Computed values

MACE-MPA-0 (machine-learned potential) gives cadmium zirconate in Pm3̄m, cubic a longitudinal sound velocity vl (polycrystalline) of 6.122 km s⁻¹, a speed of sound (shear waves, polycrystal) of 2.780 km s⁻¹ and a θD from the mean sound velocity of 384.1 K. MACE-MPA-0 (machine-learned potential) predicts that NaAg₃Li₄S₄ in P4̄3m, cubic has a longitudinal sound velocity vl (polycrystalline) of 4.189 km s⁻¹, a speed of sound (shear waves, polycrystal) of 2.050 km s⁻¹ and a θD from the mean sound velocity of 258.1 K.